Calculated properties

DFT-r2SCAN run on Ca3BeN2O [P4/mmm, no. 123] finished: mean atomic volume = 14.2 Å³ per atom
PET-OMat-S (machine-learned potential) run on AgAl5 [Pmmm, no. 47] finished: formation energy = 0.00 eV per atom
optB88-vdW run on TiNb2Sb [P42/mmc, no. 131] finished: density of states within about 0.2 eV of the Fermi energy = 1.345 states/eV per atom
DFT-PBEsol run on ScSnIO6 [P312, no. 149], ε_biax = +1.2% in the (0001) plane finished: computed bandgap = 0.89 eV
DFT-PBEsol run on Rb2YH5 [I4mm] (remark: doubtful) finished: reciprocal of the direction-averaged inverse hole effective mass = 3.803 m_0
WC run on Na3SbSe4 [I-42m] finished: computed bandgap = 1.45 eV
DFT-r2SCAN run on MgBeGe2P4 [I-4] finished: cell parameter a = 5.427 Å, unit-cell parameter c = 10.71 Å, crystal density = 3.183 g cm⁻³, average nearest-neighbor distance = 2.282 Å
DFT-PBEsol run on YAgNi [Imma] finished: computed bandgap = 0.00 eV